Sc2Rh5CuB2 (scandium rhodium copper boride) (P4/mbm, No. 127); r2SCAN+D3(BJ)-ATM; DOS within ~0.4 eV of E_F: 0.465 states/eV per atom
PtZrS3Te (P3m1, No. 156), Sb_{Pt} defect, 1 in 4; rVV10; DOS within ~0.4 eV of E_F: 0.333 states/eV per atom
Co5Si3 (cobalt silicide) (Cmmm, No. 65); r²SCAN; DOS within ~0.4 eV of E_F: 0.523 states/eV per atom; spin polarisation near the Fermi level: -1.07 %; highest spin moment of any atom: 1.002 μB
TaTi2Cr3P3 (tantalum titanium chromium phosphide) (Amm2, No. 38); r²SCAN; DOS within ~0.4 eV of E_F: 0.347 states/eV per atom; arithmetic mean of the Voigt and Reuss shear moduli: 145.5 GPa; isotropic Young's modulus in the Voigt–Reuss–Hill (VRH) scheme: 361.0 GPa; ΔE_mix vs. P-62m TaCrP and P-62m TiCrP: -31.30 meV per atom; VRH Poisson's ratio: 0.241; aggregate compressional wave velocity V_P: 7.495 km s⁻¹
Au3Cu13 (Amm2); r²SCAN; DOS within ~0.4 eV of E_F: 0.282 states/eV per atom
InCu2Ga (P4/mmm); LDA; DOS within ~0.4 eV of E_F: 0.321 states/eV per atom
In3Bi3S8 (indium bismuth sulfide) (R-3m, No. 166), Pb_{In} defect (6-fold site), 1 in 6; r²SCAN; DOS within ~0.4 eV of E_F: 0.194 states/eV per atom
ordered Fe3Ga0.5Al0.5 (P4/mmm, No. 123), Ni_{Fe} defect (next to 4 Al and 8 Fe), 8.33% Ni; GGA-PBEsol; DOS within ~0.4 eV of E_F: 0.725 states/eV per atom; spin polarisation near the Fermi level: -30.58 %; net μ_spin per cell: 25.42 μB; highest spin moment of any atom: 2.366 μB
Cr4AuGaC2 (chromium gold gallium carbide) (P-6m2, No. 187), Se_{C} defect, 1 in 8; r²SCAN (remark: doubtful: the cells may be in different spin or electronic states, so their differences needn't come from the stated change); DOS within ~0.4 eV of E_F: 0.597 states/eV per atom
ordered Cu2Al0.5In0.5S3 (Cm, No. 8); r2SCAN+SOC; DOS within ~0.4 eV of E_F: 0.523 states/eV per atom
LaIr2GaGe (lanthanum iridium gallium germanide) (P4/nmm, No. 129); r²SCAN; DOS within ~0.4 eV of E_F: 0.540 states/eV per atom
Sc5Si3 (scandium silicide) (P63/mcm, No. 193), Nb_{Sc} defect (8-fold site), 1 in 30; HSE; DOS within ~0.4 eV of E_F: 0.426 states/eV per atom